First-principles data

LAK on r²SCAN geometries predicts that a Zn atom (bonded to 4 O; to 3 O without the defect; 2.62 Å from the defect) at interstitial H (charge +1; as a hydroxyl; nearest metals Zn at 2.3 Å, Zn at 2.6 Å, Zn at 2.6 Å, Zn at 2.7 Å and Ga at 2.8 Å) in non-crystalline InGaZnO₄ (remark: such values missed their lab check; a learned potential made the glass) has a C_Q (e²qQ/h) of ⁶⁷Zn of -29.2 MHz.